Computed values

When a neutral Y vacancy in YCu6O8 (space group Fm-3m) (60-atom cell) is calculated with LDA+U, the N(E) within ~0.4 eV of EF is 0.492 states/eV per atom.
We ran BEEF-vdW on a neutral Ga vacancy in Fe6Ga2B (space group P31m) (27-atom cell) and found that its N(E) within ~0.4 eV of EF is 0.690 states/eV per atom, its spin polarization ratio near the Fermi energy is -43.11 % and its largest atomic spin magnetic moment is 2.552 μB.
When Hf_{Zr} (8-fold site) in hexagonal Ir3Zr5 (space group P6_3/mcm) (1 out of 20) is calculated with DFT-HSE06, the N(E) within ~0.4 eV of EF is 0.694 states/eV per atom.
We ran DFT-r2SCAN on Cd_{Sn} in cubic SnZnCa (space group F-43m) (1 out of 8) and found that its N(E) within ~0.4 eV of EF is 0.219 states/eV per atom.
We ran HSE03 on orthorhombic Cr3GeC (space group Cmcm) and found that its N(E) within ~0.4 eV of EF is 0.399 states/eV per atom, its spin polarization ratio near the Fermi energy is -1.89 % and its largest atomic spin magnetic moment is 2.531 μB.
We ran r2SCAN+rVV10 on tetragonal ZnPd4Mn3 (space group I4/mmm) and found that its N(E) within ~0.4 eV of EF is 0.290 states/eV per atom and its largest atomic spin magnetic moment is 4.239 μB.
We ran DFT-PBEsol on Si_{As} (site 2 of 4) in orthorhombic Al4Ga3N3As4 (space group Imm2) (dopant: Si, 12.5%) and found that its N(E) within ~0.4 eV of EF is 0.156 states/eV per atom.
We ran DFT (LDA) on cubic AgS2 (space group Pa-3) and found that its N(E) within ~0.4 eV of EF is 0.446 states/eV per atom.
We ran TASK on RuAl12 (space group Im-3) and found that its N(E) within ~0.4 eV of EF is 0.227 states/eV per atom.
When Hf substituting for Ti in ε-Ti2N (space group P42/mnm) (12.5% Hf) is calculated with r2SCAN+SOC, the N(E) within ~0.4 eV of EF is 0.461 states/eV per atom.
When Bi_{Pd} in cubic Pd3V (space group Pm-3m) (1 out of 24) is calculated with HISS, the N(E) within ~0.4 eV of EF is 0.192 states/eV per atom, the spin polarization ratio near the Fermi energy is 18.76 %, the net μ_spin per cell is 16.25 μB and the largest atomic spin magnetic moment is 2.013 μB.
We ran DFT-r2SCAN on Y2Sc4As3Te3 (space group P-1) and found that its N(E) within ~0.4 eV of EF is 0.445 states/eV per atom and its Sc2AsTe–Y2AsTe mixing energy (R-3m endmembers as reference) is 15.21 meV per atom.
We ran DFT-r2SCAN on monoclinic CrTaHfN3 (space group C2/m) and found that its N(E) within ~0.4 eV of EF is 0.394 states/eV per atom, its spin polarization ratio near the Fermi energy is 21.44 % and its largest atomic spin magnetic moment is 2.835 μB.
We ran DFT-r2SCAN on V substituting for Pd (11-fold site) in Pd2Ge (space group P31m) (1 in 18) and found that its N(E) within ~0.4 eV of EF is 0.285 states/eV per atom, its spin polarization ratio near the Fermi energy is 13.27 %, its net μ_spin per cell is 3.258 μB and its largest atomic spin magnetic moment is 2.608 μB.
When Ag_{Sb} (site 3 of 3) in hexagonal Sb2Te (dopant: Ag, 4.17%) is calculated with vdW-DF3-opt2, the N(E) within ~0.4 eV of EF is 0.293 states/eV per atom.
We ran optPBE-vdW on a neutral B interstitial in Ni7Al (space group Fm-3m) (32-atom cell) and found that its N(E) within ~0.4 eV of EF is 1.272 states/eV per atom, its spin polarization ratio near the Fermi energy is -26.26 % and its largest atomic spin magnetic moment is 0.358 μB.
When Ga_{Au} (next to 4 Ag and 8 Au) in tetragonal Ag4Au5 (space group I4/mmm) (1 out of 15) is calculated with vdW-DF3-opt2 (remark: doubtful), the N(E) within ~0.4 eV of EF is 0.308 states/eV per atom.
When 3R-tantalum(IV) selenide is calculated with optB88-vdW, the N(E) within ~0.4 eV of EF is 0.660 states/eV per atom.
When V_{Ba}^{0} in monoclinic In2CaBa2Sb4 (space group C2/m) (supercell size: 36 atoms) is calculated with DFT-PBEsol, the N(E) within ~0.4 eV of EF is 0.216 states/eV per atom.
When V_{La}^{0} in tetragonal RhLaSiN (space group P4/nmm) (supercell size: 32 atoms) is calculated with HISS, the N(E) within ~0.4 eV of EF is 0.250 states/eV per atom.
We ran DFT-PBEsol on cubic In4Pt3Pd (space group Im-3m) and found that its N(E) within ~0.4 eV of EF is 0.357 states/eV per atom, its largest normal-mode wavenumber at the simulation cell's Brillouin-zone center is 169.9 cm⁻¹ and its PdIn–PtIn mixing energy (Pm-3m endmembers as reference) is -5.253 meV per atom.
When V_{Mg}^{0} in rhombohedral Ni3Mg2B (space group R-3m) (supercell size: 24 atoms) is calculated with DFT (LDA), the N(E) within ~0.4 eV of EF is 0.557 states/eV per atom.
We ran DFT-HSE06 on Au_{Cu} in hexagonal Cu2Hf (space group P6/mmm) (1 out of 24) and found that its N(E) within ~0.4 eV of EF is 0.404 states/eV per atom.
When Ni_{Ir} in rhombohedral ZnIr2Sr (space group R-3m) (1 out of 16) is calculated with DFT-PBEsol, the N(E) within ~0.4 eV of EF is 0.670 states/eV per atom.